Simulation summary

HSE06 ΔSCF on r2SCAN+rVV10 geometries gives a surface Si atom (bonded to 2 Si, and to Cl and P of the adsorbate; 0.1 Å below the adsorbate-free surface's top heavy atom) beside reacted PCl3 (split into P (on Si) and 3 × Cl (on Si)) on unpassivated silicon (100) in the p(2×2) tilted-dimer structure (adsorption density 0.85 nm⁻²) (remark: its lab check passed, but had no case like this; other products may be lower) an EB(Si 2p3/2) (adsorbate-free surface E_vac = 0, calibrated to one experimental line) of 105.40 eV and a Si 2p3/2 chemical shift referenced to the substrate's own Si 2p3/2 line of 1.10 eV.